First-principles data

InCu3 in P63/mmc was studied in PBEsol, where its electronic DOS in a window of about ±0.2 eV centered on the Fermi energy equals 0.308 states/eV per atom.

CSi3 in Pmn21 was studied in r²SCAN+SOC, where its electronic DOS in a window of about ±0.2 eV centered on the Fermi energy equals 0.079 states/eV per atom.

SnCdAsSb in R3m (+3% uniaxial strain along [0001]) was studied in HSE06, where its electronic DOS in a window of about ±0.2 eV centered on the Fermi energy equals 0.018 states/eV per atom, its energy relative to the unstrained structure equals 5.446 meV/atom and its longitudinal stress in uniaxial tension (+) or compression (−) equals 1.762 GPa.

Within r2SCAN, FeB-type titanium monosilicide in Pnma (-0.5% biaxial strain in the (001) plane) is found to have an electronic DOS in a window of about ±0.2 eV centered on the Fermi energy of 0.275 states/eV per atom, an energy relative to the unstrained structure of 0.790 meV/atom and an average in-plane stress (tensile positive) of -1.698 GPa.

AuZn3 in P63/mmc (on the lattice of PdZn3) was studied in HSE06, where its electronic DOS in a window of about ±0.2 eV centered on the Fermi energy equals 0.202 states/eV per atom.

Within HSEsol, Ir2RhCu in I-4m2 is found to have an electronic DOS in a window of about ±0.2 eV centered on the Fermi energy of 0.713 states/eV per atom and an average band velocity magnitude at EF of 5.003 10⁵ m/s.

SnTi3 in Pm-3m (-1.6% biaxial strain in the (001) plane) was studied in r2SCAN, where its electronic DOS in a window of about ±0.2 eV centered on the Fermi energy equals 1.231 states/eV per atom, its average band velocity magnitude at EF equals 2.117 10⁵ m/s, its energy relative to the unstrained structure equals 2.654 meV/atom and its average in-plane stress (tensile positive) equals -1.333 GPa.

Within SOGGA, ZnRh2Ge in Fm-3m is found to have an electronic DOS in a window of about ±0.2 eV centered on the Fermi energy of 0.477 states/eV per atom, an average band velocity magnitude at EF of 4.159 10⁵ m/s, a polarization-averaged intraband plasma energy of 5.199 eV and a ⟨ρλ⟩ (orientational average) of 13.45 10⁻¹⁶ Ω m².

ordered Hf0.5Ti0.5Ge2 in Amm2 was studied in PBEsol, where its electronic DOS in a window of about ±0.2 eV centered on the Fermi energy equals 0.323 states/eV per atom, its isotropic shear modulus μ (Hill approximation) equals 77.51 GPa, its E_Hill equals 191.4 GPa, its VRH Poisson's ratio equals 0.234, its longitudinal wave speed cL in a polycrystal equals 5.088 km s⁻¹ and its isotropic aggregate VS equals 2.997 km s⁻¹.

InIr2Y2 in Immm (-3% biaxial strain in the (100) plane) was studied in MS-PBEl, where its electronic DOS in a window of about ±0.2 eV centered on the Fermi energy equals 0.682 states/eV per atom, its energy relative to the unstrained structure equals 20.74 meV/atom and its average in-plane stress (tensile positive) equals -5.357 GPa.

Within WC, Ga6ZnIn in P4/mmm is found to have an electronic DOS in a window of about ±0.2 eV centered on the Fermi energy of 0.341 states/eV per atom.

GaMnGe in P4/nmm (+0.75% shear strain between [110] and [001]) was studied in r2SCAN, where its electronic DOS in a window of about ±0.2 eV centered on the Fermi energy equals 0.507 states/eV per atom, its spin polarization P close to the Fermi level equals -23.95 %, its largest on-site spin moment equals 3.314 μB, its energy relative to the unstrained structure equals 0.173 meV/atom and its shear stress equals 0.472 GPa. Experimentally, unstrained GaMnGe (Cu2Sb type, P4/nmm) has an ordered moment of 1.66 μB (for Mn, M(I) site).

Within LDA, Fe2CaSi2 in I4/mmm (+2% uniaxial strain along [100], other dimensions held) is found to have an electronic DOS in a window of about ±0.2 eV centered on the Fermi energy of 0.934 states/eV per atom, a spin polarization P close to the Fermi level of -53.67 % and a largest on-site spin moment of 1.371 μB.

TlScTe3 in Cmc21 was studied in optB88-vdW, where its electronic DOS in a window of about ±0.2 eV centered on the Fermi energy equals 0.125 states/eV per atom.

CaTaP2 in R-3m was studied in r2SCAN, where its electronic DOS in a window of about ±0.2 eV centered on the Fermi energy equals 0.497 states/eV per atom, its average band velocity magnitude at EF equals 4.574 10⁵ m/s, its polarization-averaged intraband plasma energy equals 4.370 eV, its basal-plane Drude plasma energy ħω_p equals 4.995 eV, its free-carrier plasma energy in the c direction equals 2.718 eV and its ⟨ρλ⟩ (orientational average) equals 14.11 10⁻¹⁶ Ω m².

Within HSE06, CuNi2Nb in P4/mmm is found to have an electronic DOS in a window of about ±0.2 eV centered on the Fermi energy of 0.629 states/eV per atom, an average band velocity magnitude at EF of 4.119 10⁵ m/s, an isotropic shear modulus μ (Hill approximation) of 46.33 GPa, an E_Hill of 128.3 GPa, an elastic modulus C11 of 295.0 GPa and an elastic modulus C12 of 87.42 GPa.